We ran r2SCAN on dichromium nitride (Cr2N) [I4_1/amd] and found that its imaginary part of the interband dielectric function at 0.5 eV is 27, its imaginary part of the interband dielectric function at 0.75 eV is 16, its imaginary part of the interband dielectric function at 1 eV is 15, its imaginary part of the interband dielectric function at 1.25 eV is 17, its imaginary part of the interband dielectric function at 1.5 eV is 22 and its imaginary part of the interband dielectric function at 2 eV is 13.
We ran r2SCAN shifted to the HSE06 gap on Cu3 La3 O20 Sr6 Ti3 [Cm] and found that its n (λ = 589 nm, E at 18° to c) is 2.26, its index of refraction at 589 nm along a principal axis tilted 29° from a is 2.28 and its n_b(589 nm) is 3.29.
When Se8 Sn2 Zr3 [C2/m] is calculated with r2SCAN+rVV10, the average partial charge on zirconium by Bader partitioning is 2.02 e, the average partial charge on tin by Bader partitioning is 1.07 e and the average partial charge on selenium by Bader partitioning is -1.02 e.
When Hf1 Mn4 Ni15 [P4/mmm] is calculated with r2SCAN, the per-atom electron population of the occupied Hf(5d) states is 3.3, the DOS-weighted average of E − E_F over occupied Hf 5d states is -3.31 eV, the per-atom electron population of the occupied Mn(3d) states is 5.7, the DOS-weighted average of E − E_F over occupied Mn 3d states is -2.55 eV, the per-atom electron population of the occupied Ni(3d) states is 8.8 and the DOS-weighted average of E − E_F over occupied Ni 3d states is -2.10 eV.
We ran r2SCAN on Ti2TaMo [Immm] and found that its shear modulus μ is 67.5 GPa, its Young's modulus of elasticity is 178 GPa, its Poisson's ratio (μ) is 0.32, its density is 9.23 g/cm³, its hydrostatic bulk modulus is 165 GPa and its universal anisotropy index A^U is 0.20.
When F4 N1 O3 Rb1 Te1 [P-1] is calculated with r2SCAN, the per-atom electron population of the occupied Rb(4p) states is 6.0, the normalized first moment of the occupied Rb 4p projected density of states about the VBM is -8.23 eV, the per-atom electron population of the occupied N(2p) states is 1.8, the normalized first moment of the occupied N 2p projected density of states about the VBM is -7.52 eV, the per-atom electron population of the occupied Te(5s) states is 1.6 and the normalized first moment of the occupied Te 5s projected density of states about the VBM is -8.38 eV.
When Mg3 Pt3 Sc1 [Cmmm] is calculated with r2SCAN, the Sc 3d partial density of states at the Fermi level per eV per Sc atom is 0.66 and the Pt 5d partial density of states at the Fermi level per eV per Pt atom is 0.13.
We ran r2SCAN on Ba1 Ga1 Si1 Sr1 [Amm2] and found that its Ba 5d partial density of states at the Fermi level per eV per Ba atom is 0.37, its Sr 4d partial density of states at the Fermi level per eV per Sr atom is 0.45, its Ga 4s partial density of states at the Fermi level per eV per Ga atom is 0.013, its Ga 4p partial density of states at the Fermi level per eV per Ga atom is 0.61 and its Si 3p partial density of states at the Fermi level per eV per Si atom is 0.24.